First-principles data

When a RuAl(110)/Pca2_1-Hf0.5Zr0.5O2(001)/RuAl(110) heterostructure under short-circuit boundary conditions (8 cation planes thick, ordered alloy, CsCl-type RuAl strained to fit the film, abrupt single-domain model, polarization counted from cubic fluorite, with 1/2 H added for each outermost cation at its top interface) is calculated with PBEsol on r2SCAN+rVV10 geometries (remark: not checked against measurements), the interface-averaged electron Schottky barrier in the up-polarized state minus that in the down-polarized state is 0.14 eV and the Eup − E_down per unit area is 0.02 J/m2.
When a shorted capacitor of wurtzite Al0.67Sc0.33N (0001) between Ti-ended TiN(111) electrodes (8 cation planes thick, ordered alloy with zigzag chains of the rarer cation, rock-salt TiN strained to fit the film, abrupt single-domain model, with Nb in place of the metal of the electrode's first plane at its top interface) is calculated with PBEsol on r2SCAN+rVV10 geometries (remark: not checked against measurements; the electrode is strained by up to 5.6%), the interface-averaged electron Schottky barrier in the up-polarized state minus that in the down-polarized state is -0.06 eV and the Eup − E_down per unit area is -0.26 J/m2.